First-principles data

Q: What does Boltzmann equation in r²SCAN give for Cs2SnAs2 (Ibam, orthorhombic) (temperature: 300)?
A: The avg. lattice thermal conductivity (LTC) at room temperature with the r2SCAN meta-GGA is 0.69 W/(m·K), the smallest principal value of the lattice thermal conductivity tensor at room temperature from the Boltzmann transport equation with r²SCAN is 0.33 W/(m·K), the highest-to-lowest directional ratio of lattice thermal conductivity κ_l at room temperature obtained by solving the BTE with r2SCAN force constants is 3.88, the r2SCAN Boltzmann-equation mean phonon linewidth relative to frequency at room temperature is 4.2 % and the off-diagonal fraction κ_OD/κ_L at room temperature (BTE, r2SCAN) is 10 %.

Task: estimate the Boltzmann equation in r²SCAN result for Rb2SrBeI6 (Cmc21) (temperature: 300).
Answer: avg. lattice thermal conductivity (LTC) at room temperature with the r2SCAN meta-GGA 0.23 W/(m·K), smallest principal value of the lattice thermal conductivity tensor at room temperature from the Boltzmann transport equation with r²SCAN 0.20 W/(m·K), highest-to-lowest directional ratio of lattice thermal conductivity κ_l at room temperature obtained by solving the BTE with r2SCAN force constants 1.29, r2SCAN Boltzmann-equation mean phonon linewidth relative to frequency at room temperature 7.2 % and off-diagonal fraction κ_OD/κ_L at room temperature (BTE, r2SCAN) 42 %

Q: What does Boltzmann equation in r²SCAN give for YZnAsO (P4/nmm, tetragonal) (temperature: 300)?
A: The avg. lattice thermal conductivity (LTC) at room temperature with the r2SCAN meta-GGA is 5.2 W/(m·K), the smallest principal value of the lattice thermal conductivity tensor at room temperature from the Boltzmann transport equation with r²SCAN is 2.81 W/(m·K), the highest-to-lowest directional ratio of lattice thermal conductivity κ_l at room temperature obtained by solving the BTE with r2SCAN force constants is 2.29, the r2SCAN Boltzmann-equation mean phonon linewidth relative to frequency at room temperature is 2.5 % and the off-diagonal fraction κ_OD/κ_L at room temperature (BTE, r2SCAN) is 3 %.

Task: estimate the Boltzmann equation in r²SCAN result for Zr3GeO8 (I-42m, tetragonal).
Answer: avg. lattice thermal conductivity (LTC) at room temperature with the r2SCAN meta-GGA 4.5 W/(m·K)

Q: What does Boltzmann equation in r²SCAN give for monoclinic lanthanum orthotantalate (P21/c, monoclinic) (temperature: 300)?
A: The avg. lattice thermal conductivity (LTC) at room temperature with the r2SCAN meta-GGA is 2.79 W/(m·K), the smallest principal value of the lattice thermal conductivity tensor at room temperature from the Boltzmann transport equation with r²SCAN is 1.83 W/(m·K), the highest-to-lowest directional ratio of lattice thermal conductivity κ_l at room temperature obtained by solving the BTE with r2SCAN force constants is 2.20, the mean phonon Γ/ω (r2SCAN, 300 K) is 2.8 % and the off-diagonal fraction κ_OD/κ_L at room temperature (BTE, r2SCAN) is 20 %.

Q: What does Boltzmann equation in r²SCAN give for marcasite-type ruthenium ditelluride (Pnnm, orthorhombic) (temperature: 300)?
A: The avg. lattice thermal conductivity (LTC) at room temperature with the r2SCAN meta-GGA is 23.3 W/(m·K).

Measurements on Y2O3 (Ia-3) find a thermal conductivity of 13.5 W/(m K) (cubic, single crystal, 300 K).
Task: estimate the Boltzmann equation in r²SCAN result for cubic Y2O3 (Ia-3) (temperature: 300).
Answer: avg. lattice thermal conductivity (LTC) at room temperature with the r2SCAN meta-GGA 13.2 W/(m·K), smallest principal value of the lattice thermal conductivity tensor at room temperature from the Boltzmann transport equation with r²SCAN 13.24 W/(m·K), highest-to-lowest directional ratio of lattice thermal conductivity κ_l at room temperature obtained by solving the BTE with r2SCAN force constants 1.00, r2SCAN Boltzmann-equation mean phonon linewidth relative to frequency at room temperature 1.3 % and off-diagonal fraction κ_OD/κ_L at room temperature (BTE, r2SCAN) 7 %

Task: estimate the Boltzmann equation in r²SCAN result for Li2BaSiS4 (I-42m, tetragonal) (temperature: 300).
Answer: avg. lattice thermal conductivity (LTC) at room temperature with the r2SCAN meta-GGA 3.16 W/(m·K), smallest principal value of the lattice thermal conductivity tensor at room temperature from the Boltzmann transport equation with r²SCAN 2.96 W/(m·K), highest-to-lowest directional ratio of lattice thermal conductivity κ_l at room temperature obtained by solving the BTE with r2SCAN force constants 1.10, r2SCAN Boltzmann-equation mean phonon linewidth relative to frequency at room temperature 2.6 % and off-diagonal fraction κ_OD/κ_L at room temperature (BTE, r2SCAN) 5 %

Q: What does Boltzmann equation in r²SCAN give for wolframite-type scandium orthoniobate (temperature: 300)?
A: The avg. lattice thermal conductivity (LTC) at room temperature with the r2SCAN meta-GGA is 8.5 W/(m·K), the smallest principal value of the lattice thermal conductivity tensor at room temperature from the Boltzmann transport equation with r²SCAN is 5.97 W/(m·K), the highest-to-lowest directional ratio of lattice thermal conductivity κ_l at room temperature obtained by solving the BTE with r2SCAN force constants is 1.83, the r2SCAN Boltzmann-equation mean phonon linewidth relative to frequency at room temperature is 1.8 % and the off-diagonal fraction κ_OD/κ_L at room temperature (BTE, r2SCAN) is 6 %.

Q: What does Boltzmann equation in r²SCAN give for rock-salt YN (Fm-3m) (temperature: 300)?
A: The avg. lattice thermal conductivity (LTC) at room temperature with the r2SCAN meta-GGA is 21.2 W/(m·K).

Task: estimate the Boltzmann equation in r²SCAN result for monazite-type BiPO4 (P21/c) (temperature: 300).
Answer: avg. lattice thermal conductivity (LTC) at room temperature with the r2SCAN meta-GGA 1.47 W/(m·K), smallest principal value of the lattice thermal conductivity tensor at room temperature from the Boltzmann transport equation with r²SCAN 1.26 W/(m·K), highest-to-lowest directional ratio of lattice thermal conductivity κ_l at room temperature obtained by solving the BTE with r2SCAN force constants 1.41, mean phonon Γ/ω (r2SCAN, 300 K) 4.2 % and off-diagonal fraction κ_OD/κ_L at room temperature (BTE, r2SCAN) 28 %

Task: estimate the Boltzmann equation in r²SCAN result for FePS (P21/c, monoclinic) (temperature: 300).
Answer: avg. lattice thermal conductivity (LTC) at room temperature with the r2SCAN meta-GGA 64.9 W/(m·K), smallest principal value of the lattice thermal conductivity tensor at room temperature from the Boltzmann transport equation with r²SCAN 62.19 W/(m·K), highest-to-lowest directional ratio of lattice thermal conductivity κ_l at room temperature obtained by solving the BTE with r2SCAN force constants 1.08, r2SCAN Boltzmann-equation mean phonon linewidth relative to frequency at room temperature 0.1 % and off-diagonal fraction κ_OD/κ_L at room temperature (BTE, r2SCAN) 0.0 %

Q: What does Boltzmann equation in r²SCAN give for Ho3BiO3 (C2/m) (temperature: 300)?
A: The avg. lattice thermal conductivity (LTC) at room temperature with the r2SCAN meta-GGA is 1.99 W/(m·K), the smallest principal value of the lattice thermal conductivity tensor at room temperature from the Boltzmann transport equation with r²SCAN is 1.51 W/(m·K), the highest-to-lowest directional ratio of lattice thermal conductivity κ_l at room temperature obtained by solving the BTE with r2SCAN force constants is 1.76, the mean phonon Γ/ω (r2SCAN, 300 K) is 4.3 % and the off-diagonal fraction κ_OD/κ_L at room temperature (BTE, r2SCAN) is 12 %.

Task: estimate the Boltzmann equation in r²SCAN result for Ba2Mg(BO3)2 (R-3m, rhombohedral) (temperature: 300).
Answer: avg. lattice thermal conductivity (LTC) at room temperature with the r2SCAN meta-GGA 3.22 W/(m·K), smallest principal value of the lattice thermal conductivity tensor at room temperature from the Boltzmann transport equation with r²SCAN 2.22 W/(m·K), highest-to-lowest directional ratio of lattice thermal conductivity κ_l at room temperature obtained by solving the BTE with r2SCAN force constants 1.68, r2SCAN Boltzmann-equation mean phonon linewidth relative to frequency at room temperature 2.7 % and off-diagonal fraction κ_OD/κ_L at room temperature (BTE, r2SCAN) 11 %

In the lab, BP (F-43m) shows a thermal conductivity of 540 W/(m K).
Q: What does Boltzmann equation in r²SCAN give for zincblende boron monophosphide (temperature: 300)?
A: The avg. lattice thermal conductivity (LTC) at room temperature with the r2SCAN meta-GGA is 471 W/(m·K), the smallest principal value of the lattice thermal conductivity tensor at room temperature from the Boltzmann transport equation with r²SCAN is 470.78 W/(m·K), the highest-to-lowest directional ratio of lattice thermal conductivity κ_l at room temperature obtained by solving the BTE with r2SCAN force constants is 1.00, the r2SCAN Boltzmann-equation mean phonon linewidth relative to frequency at room temperature is 0.1 % and the off-diagonal fraction κ_OD/κ_L at room temperature (BTE, r2SCAN) is 0.0 %.

Task: estimate the Boltzmann equation in r²SCAN result for MgTi2O3 (R-3m, rhombohedral) (temperature: 300).
Answer: avg. lattice thermal conductivity (LTC) at room temperature with the r2SCAN meta-GGA 49.4 W/(m·K)